We ran r²SCAN+rVV10//rev-vdW-DF2 on the reaction Ru(cyclo[CH2CHCHCHCHCH])(PhEt)* → Ru(PhEt)* + cyclo[CH2CHCHCHCHCH]* on Ru(0001) (PhEt: ethylbenzene) (remark: the same calculation in rev-vdW-DF2 missed its lab check; an adsorbate's ring lies on the surface, and has nearly left its metal; only an estimate, as no saddle converged) and found that its activation barrier from the adsorbed reactant is 0.46 eV. When the reaction Ru(C6H6)(chd)* → Ru(chd)* + C6H6* on Al-terminated RuAl(100) precovered with 16.1 H per nm² (1.61 nm² cell, chd: 1,3-cyclohexadiene) is calculated with optB88-vdW//rev-vdW-DF2 (remark: the same calculation in rev-vdW-DF2 missed its lab check on clean surfaces' barriers; DFT didn't follow the whole path), the activation barrier from the adsorbed reactant is 1.22 eV. We ran RPBE//rev-vdW-DF2 on the surface reaction Al(N(CH3)2)(ads) → Al(ads) + N(CH3)2(ads) on Ni2Al3(10-11) with Al termination and found that its activation barrier from the adsorbed reactant is 0.69 eV. When the reaction Co(tmeda)Cl2* → CoCl2* + tmeda* on Co/Si-terminated CoSi(100) precovered with 6.4 Cl per nm² (1.56 nm² cell, tmeda: tetramethylethylenediamine) is calculated with rev-vdW-DF2 (remark: this method missed its lab check on clean surfaces' barriers; the barrier may be far too high, as the path may not begin at the reactant's lowest pose; only an estimate, as no saddle converged), the activation barrier from the adsorbed reactant is 0.71 eV. When the reaction SiH4* → SiH3* + H* on Si-terminated TaSi2(10-12) precovered with 6.5 I per nm² (1.53 nm² cell) is calculated with r²SCAN+rVV10//rev-vdW-DF2 (remark: the same calculation in rev-vdW-DF2 missed its lab check on clean surfaces' barriers; the surface itself rearranges; an adsorbed state may be short-lived; the barrier may be far too high, as the path may not begin at the reactant's lowest pose; the layer rearranges into a higher form than its reference, and a lower one may exist; the search may have missed a lower arrangement of the layer; getting through the layer probably has a higher barrier), the activation barrier from the adsorbed reactant is 1.06 eV. When the reaction Al(CH3)3Br* → Al(CH3)3* + Br* on Al-terminated Al3Ta(110) precovered with 8.6 C per nm² (1.4 nm² cell) is calculated with rev-vdW-DF2 (remark: this method missed its lab check on clean surfaces' barriers; the surface itself rearranges; the layer rearranges into a lower form than its reference; the layer has a lower arrangement that the search missed; counts from the reactant's rearranged layer; may include a further rebuilding of the surface), the activation barrier from the adsorbed reactant is 0.64 eV. When the reaction Zr(CH3CH(CH2)CH3)CpCl2* → Zr(CH3C(CH2)CH3)CpCl2* + H* on Al-terminated D023-ZrAl3(110) is calculated with RPBE//rev-vdW-DF2 (remark: the barrier may be too low, as DFT didn't follow the whole path; the top lies below the separated reactants or products), the activation barrier from the adsorbed reactant is 0.44 eV. When the reaction SiH3Cl* → SiH3* + Cl* on Si-terminated C54-TiSi2(111) precovered with 3.9 (Cp) per nm² (1.82 nm² cell) is calculated with r²SCAN+rVV10//rev-vdW-DF2 (remark: the same calculation in rev-vdW-DF2 missed its lab check on clean surfaces' barriers; the layer has a lower arrangement that the search missed; the surface itself rearranges; DFT didn't follow the whole path), the activation barrier from the adsorbed reactant is 1.18 eV and the energy of the transition state relative to the gas-phase reactant is 0.77 eV. When decomposition of adsorbed CH3OH to adsorbed CH3 and adsorbed OH on Mo(321) with 7.2 preadsorbed Cl atoms per nm² (A = 1.11 nm²) is calculated with r²SCAN+rVV10//rev-vdW-DF2 (remark: the same calculation in rev-vdW-DF2 missed its lab check on clean surfaces' barriers), the activation barrier from the adsorbed reactant is 0.94 eV, the reverse activation barrier from the separately adsorbed products is 2.65 eV and the energy of the transition state less that on the clean surface, both relative to the gas is 0.23 eV. When the reaction WO2Cl* → WO2* + Cl* on Si-terminated tetragonal WSi2(112) precovered with 12.9 O per nm² (1.24 nm² cell) is calculated with RPBE//rev-vdW-DF2 (remark: the surface itself rearranges; the layer rearranges into a higher form than its reference, and a lower one may exist; the saddle has no imaginary mode on a rigid slab; may include a further rebuilding of the surface), the activation barrier from the adsorbed reactant is 0.29 eV and the reverse activation barrier from the separately adsorbed products is 0.34 eV. When the elementary step NH2NH* + * → NH2* + NH* on Pt(111) is calculated with r²SCAN+rVV10//rev-vdW-DF2 (remark: the same calculation in rev-vdW-DF2 missed its lab check), the activation barrier from the adsorbed reactant is 1.06 eV. When the reaction SiI2N(CH3)2* → SiIN(CH3)2* + I* on Sc/Si-terminated ScSi(010) (axes c < a < b) is calculated with r²SCAN+rVV10//rev-vdW-DF2 (remark: the same calculation in rev-vdW-DF2 missed its lab check; the saddle is mainly another motion than the bond's breaking; a reactant or product has no intact minimum), the activation barrier from the adsorbed reactant is 0.05 eV. When the reaction SiH2I2* → SiHI2* + H* on Si-terminated MnP-type RhSi(011) (axes b < a < c) precovered with 4.4 PF3 per nm² (A = 1.58 nm²) is calculated with rev-vdW-DF2 (remark: this method missed its lab check on clean surfaces' barriers), the activation barrier from the adsorbed reactant is 0.85 eV, the reverse activation barrier from the separately adsorbed products is 1.01 eV and the energy of the transition state relative to the gas-phase reactant is 0.49 eV. We ran optB88-vdW//rev-vdW-DF2 on the reaction Hf(cyclo[CCHCHCHCH])(NH)Cl* → Hf(cyclo[CCHCHCHCH])Cl* + NH* on Hf/N-terminated HfN(100) (remark: the same calculation in rev-vdW-DF2 missed its lab check) and found that its activation barrier from the adsorbed reactant is 2.09 eV. We ran r²SCAN+rVV10//rev-vdW-DF2 on the reaction SiH3CH3* → CH3* + SiH3* on Si-terminated tetragonal MoSi2(112) precovered with 6.5 CH3 per nm² (A = 1.24 nm²) (remark: the same calculation in rev-vdW-DF2 missed its lab check on clean surfaces' barriers; the surface itself rearranges; the layer rearranges into a lower form than its reference; the layer has a lower arrangement that the search missed; the barrier may be far too high, as the path may not begin at the reactant's lowest pose; counts from the reactant's rearranged layer; the top may be too high, as its layer is in a higher form than the reactant's; may include a further rebuilding of the surface) and found that its activation barrier from the adsorbed reactant is 3.00 eV. We ran rev-vdW-DF2 on the reaction Ni(acac)2* → Ni(acac)* + acac* on Ni/Si-terminated NiSi(111) precovered with 7.8 Ni per nm² (1.54 nm² cell, acac: acetylacetonate) (remark: this method missed its lab check on clean surfaces' barriers; the surface itself rearranges; DFT didn't follow the whole path) and found that its activation barrier from the adsorbed reactant is 0.82 eV and its energy of the transition state relative to the gas-phase reactant is -2.06 eV. When the reaction SiH3Cl* → SiH3* + Cl* on Si-terminated NbSi2(10-12) precovered with 16.3 F per nm² (1.53 nm² cell) is calculated with optB88-vdW//rev-vdW-DF2 (remark: the same calculation in rev-vdW-DF2 missed its lab check on clean surfaces' barriers; the surface itself rearranges; an adsorbed state may be short-lived; it may split as it lands; the layer has a lower arrangement that the search missed; the barrier may be too high, as the path starts above the reactants' lowest state; the saddle has no imaginary mode on a rigid slab; the layer rearranges into a higher form than its reference, and a lower one may exist; may include a further rebuilding of the surface), the activation barrier from the adsorbed reactant is 3.57 eV. When the decomposition of surface-bound CHC(O)CO to surface-bound CHC(C)O and oxygen adatom on Ir(100) is calculated with RPBE//rev-vdW-DF2, the activation barrier from the adsorbed reactant is 0.92 eV. When the reaction AlCl3* → AlCl2* + Cl* on Al/Ni-terminated NiAl(110) precovered with 2.4 dmap per nm² (1.64 nm² cell, dmap: 1-dimethylamino-2-propoxide) is calculated with RPBE//rev-vdW-DF2 (remark: the layer has a lower arrangement that the search missed; the saddle has no imaginary mode on a rigid slab; the layer rearranges into a higher form than its reference, and a lower one may exist), the activation barrier from the adsorbed reactant is 0.09 eV. We ran optB88-vdW//rev-vdW-DF2 on the decomposition of surface-bound CH3CH2CH2CH to surface-bound CH3CH2CH2C and hydrogen adatom on Rh(100) (remark: the same calculation in rev-vdW-DF2 missed its lab check) and found that its activation barrier from the adsorbed reactant is 0.07 eV. We ran rev-vdW-DF2 on AlH(CH3)2(ads) → Al(CH3)2(ads) + H(ads) on Al3Ti(110) (Al termination, I precoverage 6.4 nm⁻²) (A = 1.4 nm²) (remark: this method missed its lab check on clean surfaces' barriers; the surface itself rearranges; the layer rearranges into a lower form than its reference; an adsorbed state may be short-lived; the layer has a lower arrangement that the search missed; the barrier may be far too high, as the path may not begin at the reactant's lowest pose; counts from the reactant's rearranged layer; the top may be too high, as its layer is in a higher form than the reactant's) and found that its activation barrier from the adsorbed reactant is 0.34 eV. When the reaction CCCCC* → CCC* + C2* on Al/Cu-terminated θ-CuAl2(101) is calculated with r²SCAN+rVV10//rev-vdW-DF2 (remark: the same calculation in rev-vdW-DF2 missed its lab check; the surface itself rearranges), the activation barrier from the adsorbed reactant is 1.60 eV. When the reaction SiH2Br2* → SiHBr2* + H* on W(110) is calculated with r²SCAN+rVV10//rev-vdW-DF2 (remark: the same calculation in rev-vdW-DF2 missed its lab check; it probably has a faster way to split; the saddle is mainly another motion than the bond's breaking; further bonds break past the saddle), the activation barrier from the adsorbed reactant is 0.24 eV and the energy of the transition state relative to the gas-phase reactant is -3.07 eV. We ran r²SCAN+rVV10//rev-vdW-DF2 on the reaction RuCl2(CO)3* → RuCl(CO)3* + Cl* on Ru/Si-terminated CsCl-type RuSi(110) precovered with 3.1 N(CH3)2 per nm² (0.97 nm² cell) (remark: the same calculation in rev-vdW-DF2 missed its lab check on clean surfaces' barriers; the surface itself rearranges; the barrier may be too high, as the path starts above the reactants' lowest state) and found that its activation barrier from the adsorbed reactant is 1.32 eV. We ran RPBE//rev-vdW-DF2 on the reaction TiCpCl3* → Ti(cyclo[CCHCHCHCH])Cl3* + H* on Al-terminated γ-TiAl(110) precovered with 7.3 CH3 per nm² (A = 1.37 nm²) (remark: the surface itself rearranges; may include the slab's own magnetism; the layer rearranges into a lower form than its reference; the barrier may be too high, as the path starts above the reactants' lowest state; counts from the reactant's rearranged layer; the top may be too high, as its layer is in a higher form than the reactant's; a lower path, on which other bonds change too, may exist; the reactant is unbound in this method, so this means little) and found that its activation barrier from the adsorbed reactant is 3.37 eV. When the AlHI* → AlI* + H* step on a η2-CuAl(001) slab with Al/Cu termination, Miller indices referred to axes b < c < a is calculated with RPBE//rev-vdW-DF2, the activation barrier from the adsorbed reactant is 0.70 eV. When the decomposition of surface-bound CH3N(CH3)CH2CH(O)N(CH3)CH3 to surface-bound CH3N(CH3)CH(O)CHN(CH3)CH3 and hydrogen adatom on Co(0001) is calculated with rev-vdW-DF2 (remark: this method missed its lab check), the activation barrier from the adsorbed reactant is 1.06 eV. We ran optB88-vdW//rev-vdW-DF2 on the decomposition of adsorbed SiHBr2 to adsorbed SiHBr and adsorbed Br on silicon-terminated HfSi(210) (indexed with b < c < a) (remark: the same calculation in rev-vdW-DF2 missed its lab check) and found that its activation barrier from the adsorbed reactant is 0.07 eV. When the reaction SiH2OCH(CH3)2* → CH3CH(CH3)O* + SiH2* on Si/Ti-terminated Ti5Si3(0001) is calculated with r²SCAN+rVV10//rev-vdW-DF2 (remark: the same calculation in rev-vdW-DF2 missed its lab check; run without spin, with rev-vdW-DF2's change with spin added; the program warned about an electronic state; the barrier may be too low, as DFT didn't follow the whole path), the activation barrier from the adsorbed reactant is 0.60 eV.